We ran r2SCAN+rVV10 with HSE06 band edges on Se_P in InP (with the pure elements as reservoirs) (remark: not checked against measurements) and found that its formation energy with the Fermi level at midgap is -0.69 eV and its favored charge state for the Fermi level at the gap center is 1 e.
When Zn_i in c-BN (with the pure elements as reservoirs) is calculated with rev-vdW-DF2 with HSE06 band edges (remark: a lower state may be missing; not checked against measurements), the formation energy with the Fermi level at midgap is 14.85 eV and the favored charge state for the Fermi level at the gap center is 2 e.